Simulation summary

Q: What does r2SCAN give for Zn<sub>2</sub>ZrF<sub>8</sub> [C2/m]?
A: The Pugh's ductility index (B/G) is 2.82, the P-wave velocity V<sub>P</sub> is 4.89 km/s, the sound velocity v<sub>T</sub> (shear mode) is 2.40 km/s, the average speed of sound is 2.69 km/s, the Debye temp. is 344 K and the minimum lattice contribution to the thermal conductivity is 0.99 W/m·K.

Q: What does r2SCAN give for Mg2Pt3Au3 [Pmmm]?
A: The Fermi-level density of states is 0.26 per eV per atom.

Q: What does r2SCAN give for CuAgZnGa [F-43m]?
A: The 3d orbital population per Cu atom (occupied states) is 9.8, the occupied Cu 3d band centre relative to E<sub>F</sub> is -3.60 eV, the 4d orbital population per Ag atom (occupied states) is 9.8, the occupied Ag 4d band centre relative to E<sub>F</sub> is -6.07 eV, the 3d orbital population per Zn atom (occupied states) is 10 and the occupied Zn 3d band centre relative to E<sub>F</sub> is -8.16 eV.

Q: What does r2SCAN give for Ti<sub>3</sub>Pd<sub>2</sub>Zn [P4mm]?
A: The volume dependence of the magnetic moment, ∂ln m/∂ln V is 1.66 and the bulk modulus (K) is 145 GPa.

Q: What does r²SCAN+rVV10 give for Cs<sub>5</sub>Am<sub>2</sub>S<sub>4</sub>ICl<sub>8</sub> [Immm]?
A: The electron effective mass along [001] is 27 m0.

Q: What does HSE06 give for FePSe [Pmn2<sub>1</sub>]?
A: The calculated band gap E<sub>g</sub> is 0.00 eV.

Task: estimate the r²SCAN+rVV10 shifted to the HSE06 gap result for C<sub>2</sub>H<sub>4</sub>N<sub>8</sub>O<sub>6</sub> [P-1].
Answer: refractive index at 589 nm at 18° to the c axis 1.67, 589 nm refractive index along an indicatrix axis inclined at 36° to b 1.77 and refractive index for 589 nm light polarised at an angle of 38° to the a-axis 1.86

Q: What does r²SCAN+rVV10 give for C10H7Br2NO2 [P-1]?
A: The Pugh's ductility index (B/G) is 2.19, the P-wave velocity V<sub>P</sub> is 3.09 km/s, the sound velocity v<sub>T</sub> (shear mode) is 1.65 km/s, the average speed of sound is 1.84 km/s, the Debye temp. is 243 K and the minimum lattice contribution to the thermal conductivity is 0.70 W/m·K.

Task: estimate the r2SCAN result for RhZn2 [Cmcm].
Answer: shortest Rh–Zn distance 2.60 Å and closest Zn–Zn contact distance 2.60 Å

Q: What does r2SCAN give for V2CoPt [P4/mmm]?
A: The calculated E<sub>gap</sub> with SO coupling is 0.00 eV.

Q: What does r2SCAN give for Zr<sub>3</sub>NiRu<sub>2</sub>Ga<sub>3</sub> [P-62m]?
A: The average net Bader charge per Zr atom is 1.55 e, the average net Bader charge per Ni atom is -0.91 e, the average net Bader charge per Ru atom is -1.57 e and the average net Bader charge per Ga atom is -0.20 e.

Q: What does r2SCAN give for SrO<sub>2</sub> (strontium peroxide) [C2/c]?
A: The size of the O NMR quadrupolar coupling C<sub>Q</sub> is 18.3 MHz and the highest NQR transition frequency for O is 5.50 MHz.